{"formula": "GdZrPt6", "sg": "P63/mmc", "xc": "PBE+U", "heat of formation [eV atom⁻¹]": -0.96}
{"formula": "Hf2GeSiO8", "sg": "No. 119", "xc": "DFT-PBE", "hole eff. mass (directional harmonic avg.) [m_e]": 2.774}
{"formula": "Pt3Co3Fe2", "sg": "No. 69", "xc": "DFT-PBEsol", "ρ [g/cm3]": 14.38, "⟨dNN⟩ [Å]": 2.603, "a [Å]": 7.291, "length of lattice vector b [Å]": 7.435, "lattice parameter c [Å]": 7.448, "Pt-site bond length averaged over the 12 nearest neighbours [Å]": 2.613}
{"formula": "Zr2PbBaO6", "sg": "No. 25", "case": "ε_[100] = -1.2%, uniaxial", "xc": "DFT-PBE", "calculated band gap [eV]": 3.43}
{"formula": "stannite Cu2HgSiTe4", "sg": "I-42m", "case": "+1.5% uniaxial strain along [110]", "xc": "PW91", "strain energy [meV/atom]": 1.066, "uniaxial stress (tension positive) [GPa]": 0.826}
{"formula": "Na3AuI4", "sg": "R-3m", "xc": "PBE0+D3(BJ)-ATM", "calculated band gap [eV]": 3.17}
{"formula": "HgCdSe2", "sg": "No. 123", "case": "P4/mmm starting geometry", "xc": "PBE+D3(BJ)", "density of states within about 0.2 eV of the Fermi energy [states/eV per atom]": 0.346, "⟨vF⟩ [10⁵ m/s]": 5.708}
{"formula": "Pt4GeSi", "sg": "No. 187", "xc": "PET-OMat-S (machine-learned potential)", "remark": "without LO-TO splitting", "highest Γ-point phonon frequency [1/cm]": 329}